Simulation summary

Crystal	Space group	Method	Result
Mo₆As₅P	P6̄2m	SCAN	formation energy -0.32 eV per atom
HgHfBr₆	R3̄	r2SCAN	formation energy -1.29 eV per atom
Pb₂Bi₂STe₄	R3m	rVV10	hole eff. mass (directional harmonic avg.) 0.499 m_e; arithmetic mean of the Voigt and Reuss shear moduli 8.50 GPa; Young's modulus (Voigt–Reuss–Hill average) 23.48 GPa; C11 54.75 GPa; C12 25.63 GPa
NaRhSSe	R3m	PBEsol	cell volume per atom 19.1 Å³/atom